{"compound": "Ni2Cr2Ge2O9 (01-12)", "space_group": "P-3c1, #165", "method": "r2SCAN+U", "γ_surf [J m⁻²]": 1.41}
{"compound": "MgGa2SiN4 (110)", "space_group": "I-42m, #121", "method": "r2SCAN", "γ_surf [J m⁻²]": 2.15}
{"compound": "Ga2SbAs", "space_group": "Pna21", "system": "(110) surface", "method": "r2SCAN+rVV10", "γ_surf [J m⁻²]": 0.67}
{"compound": "Mo3Ir", "space_group": "Pm-3n", "system": "(100) surface", "method": "PBEsol", "γ_surf [J m⁻²]": 3.17}
{"compound": "Cs2ScRe(CN)6 (210)", "space_group": "Fm-3m, #225", "method": "r2SCAN+rVV10", "remark": "perhaps lowered by a distortion", "γ_surf [J m⁻²]": 0.78}
{"compound": "LuAu2ScSe2S2 (111)", "space_group": "Pmc21, #26", "method": "r2SCAN", "γ_surf [J m⁻²]": 0.57}
{"compound": "MgAl3GeN5 (10-3)", "space_group": "P21, #4", "method": "r2SCAN", "γ_surf [J m⁻²]": 2.13}
{"compound": "GeTe3 (114)", "space_group": "P4/mmm, #123", "method": "r2SCAN+rVV10", "remark": "perhaps lowered by a distortion", "γ_surf [J m⁻²]": 0.30}
{"compound": "magnesium mercury cadmium selenide (MgHg2CdSe4)", "space_group": "I-42m, #121", "system": "(001) surface", "method": "r2SCAN+rVV10", "γ_surf [J m⁻²]": 0.28}
{"compound": "intermetallic Zr8Re (001)", "space_group": "C2/m, #12", "method": "r2SCAN", "γ_surf [J m⁻²]": 1.48}
{"compound": "MgAlNOF6 (110)", "space_group": "Ima2, #46", "method": "r2SCAN+rVV10", "γ_surf [J m⁻²]": 0.65}
{"compound": "Hf4NbTe2", "space_group": "I4/mmm", "system": "(001) surface", "method": "r2SCAN+rVV10", "γ_surf [J m⁻²]": 0.23}